Calculated properties

crystal & case & theory & remark & log10 of the ratio of the uptake rate on Ru(0001) to that on Si$_3$N$_4$ at 150 °C & log10 of the ratio of the uptake rate on Ru(0001) to that on Si$_3$N$_4$ at 250 °C & log10 of the ratio of the uptake rate on Ru(0001) to that on Si$_3$N$_4$ at 350 °C \\
\hline
adsorbate-free Ru(0001) against non-crystalline Si$_3$N$_4$ with 4.3 NH$_2$ and 4.3 NH per square nanometre & initial uptake of bis(ethylcyclopentadienyl)ruthenium after the inhibitor aniline (100 Pa; a full layer wherever it stays), 10 Pa precursor partial pressure & transition-state theory on rev-vdW-DF2//r2SCAN+rVV10 (no better than guessing on published processes) & this method missed its lab check on sticking probabilities; first steps on ideal surfaces, not a film's selectivity; one patch of a glass that a learned potential made; the slab has a lower form; this approach missed its lab check on selectivity; uptake on Ru(0001) may be too high; uptake on Si3N4 is rough & 24.3 & 20.7 & 18.0 \\